| Crystal | Symmetry | Case | Functional | Result |
|---|---|---|---|---|
| Fe2TiGa | Fm-3m | - | r2SCAN | enthalpy of formation -0.19 eV/atom |
| Mg$_{2}$Ga$_{2}$Se$_{5}$ | P$\bar{3}$m1, no. 164 | - | r2SCAN | mass per unit volume 4.51 g cm⁻³; E$_{compound}$ − E$_{competing}$ phases 14 meV atom⁻¹; cohesive energy (E$_{coh}$) 3.46 eV/atom |
| (210)-oriented B2 VFe surface | - | - | r2SCAN | E$_{surf}$ 2.70 J/m2 |
| YFeW2O8 | P-1 | (010) surface | r2SCAN+U | E$_{ads}$(H) on an anion 0.04 eV |